r2SCAN+rVV10 run on Cr2MgF12 (#2) finished: elastic shear modulus = 19 GPa, tensile modulus = 47 GPa
r2SCAN meta-GGA run on Ge5Se6 (C2/m) finished: elastic shear modulus = 22 GPa, tensile modulus = 56 GPa
r2SCAN meta-GGA run on NbNaO2 (#194) finished: elastic shear modulus = 112 GPa, tensile modulus = 273 GPa
r2SCAN meta-GGA run on V5CAs3 (#193) finished: elastic shear modulus = 81 GPa, tensile modulus = 207 GPa
r2SCAN meta-GGA run on FeCo3Ni3 (R3) finished: elastic shear modulus = 95 GPa, tensile modulus = 247 GPa
r2SCAN meta-GGA run on PbLi3 (#225) finished: elastic shear modulus = 18 GPa, tensile modulus = 45 GPa
r2SCAN meta-GGA run on ZrY2O5 (#14) finished: elastic shear modulus = 78 GPa, tensile modulus = 201 GPa
r2SCAN meta-GGA run on Na5P3O10·6H2O (#2) finished: elastic shear modulus = 15 GPa, tensile modulus = 39 GPa